formula, space group, system, functional, remark, result
ZrAsO4, Cm, -, r²SCAN, -, highest linear electro-optical (Pockels) coefficient 4.50 pm/V; maximum n³r 30.7 pm/V; maximum electro-optic figure of merit n³r/ε (ε along the field) 3.25 pm/V
Ca₂Ga₂O₂Se₃, P3̄m1, -, r2SCAN+rVV10, -, F_vib(50 K) 41 meV atom⁻¹; F_vib(100 K) 38 meV atom⁻¹; F_vib(200 K) 22 meV atom⁻¹; F_vib(298 K) -3 meV atom⁻¹; F_vib(600 K) -123 meV atom⁻¹; F_vib(1000 K) -340 meV atom⁻¹
Ag₅Ba₂S₆Y, C2/m, -, r²SCAN, without LO-TO splitting, ω_max(Γ) 325 1/cm
AlCrO₆Sn, P4₂nm, -, r2SCAN+U, -, rms displacement of O along c at 298 K 0.062 Å; root-mean-square displacement of oxygen perpendicular to the c axis at 298 K 0.071 Å
NiP₂W, P6₃/mmc, -, PBEsol + SOC, -, resistivity temperature coefficient α at room temperature 0.38 % per K; volume resistivity at 77 K 3.6 micro-ohm cm; electrical resistivity ρ at room temperature of a 8 nm wire oriented along the most favourable of the three axes 43 micro-ohm cm; current-weighted carrier mean free path ℓ (300 K) 9.9 nm; Drude relaxation time at room temperature 16 fs; electronic thermal conductivity κe at room temperature estimated using the Wiedemann-Franz law 31 W m⁻¹ K⁻¹
BNi₂, I4/mcm, -, r²SCAN, -, rms vibrational amplitude of nickel along a single axis at T = 298 K 0.063 Å; rms vibrational amplitude of boron along a single axis at T = 298 K 0.076 Å
Ba₂GdNbO₆, I4/m, -, r²SCAN, -, "highest lattice vibrational frequency 787 1/cm; mean vibrational frequency 269 1/cm; Debye temperature from the mean phonon frequency 516 K; widest phononic band gap 125 1/cm; zero-point vibrational energy (ZPVE) 50.0 meV atom⁻¹; constant-volume specific heat (Cv, 298 K) 0.338 J g⁻¹ K⁻¹"
Ca5Ir3O12, P-62m, -, r²SCAN, -, average on-site force constant of Ca 129 N/m; average on-site force constant of Ir 589 N/m; average on-site force constant of O 198 N/m
Ba3TiSn2O9, P-3m1, holes, r2SCAN + SOC, -, thermopower at room temperature for a doping level of 1e+18 cm⁻³ 736 uV/K; thermopower at room temperature for a doping level of 1e+19 cm⁻³ 538 uV/K; thermopower at room temperature for a doping level of 1e+20 cm⁻³ 341 uV/K; thermopower at room temperature for a doping level of 1e+21 cm⁻³ 154 uV/K
AgScSeS, Cm, -, r²SCAN, -, F_vib(50 K) 28 meV atom⁻¹; F_vib(100 K) 23 meV atom⁻¹; F_vib(200 K) 0.0 meV atom⁻¹; F_vib(298 K) -34 meV atom⁻¹; F_vib(600 K) -180 meV atom⁻¹; F_vib(1000 K) -433 meV atom⁻¹
orthorhombic antiperovskite Ca₃GeO, Pnma, T = 600 K, r²SCAN, -, cubic anharmonicity of the forces at classical thermal amplitudes as a percentage of the harmonic term 21; four-phonon scattering as a percentage of all scattering of heat-carrying phonons 24; 100 × κC/(κP + κC) 30
MgSe₂Zn, P4̄m2, free holes, r2SCAN + SOC, -, thermopower at 600 K for a doping level of 1e+18 cm⁻³ 655 uV/K; thermopower at 600 K for a doping level of 1e+19 cm⁻³ 458 uV/K; thermopower at 600 K for a doping level of 1e+20 cm⁻³ 266 uV/K; thermopower at 600 K for a doping level of 1e+21 cm⁻³ 114 uV/K
Gd₃O₇Sb, Cmcm, T = 300 K, r²SCAN, -, "single-grain lattice thermal conductivity κl (a axis, 100 nm grain) 1.4 W m⁻¹ K⁻¹; grain-interior phonon thermal conductivity parallel to b at 100 nm grain size 1.4 W m⁻¹ K⁻¹; κL ∥ c (within one 100 nm grain) 2.2 W m⁻¹ K⁻¹"
FeLaO₆RuSr, Pc, -, r2SCAN+U and HSE06, -, "maximum TSM electromechanical coupling k² 0.2 %; maximum e31,f 0.24 C/m²; maximum thin-film energy harvesting figure of merit 0.26 GPa"
Ag₂GeO₃, Cmc2₁, -, r²SCAN, -, electronic dielectric constant 5.27; ε_ion 8.50; refractive index (RI) 2.30; optical birefringence 0.127; below-bandgap Fresnel reflectance 0.155; electronic polarisability 12.0 Å³ per formula unit
CCoO₃, Pnma, T = 300 K, r2SCAN+U, -, median heat-carrier MFP 19 nm; median group velocity vg of the heat carriers 3.3 km/s; median phonon scattering time for heat-carrying modes 4.6 ps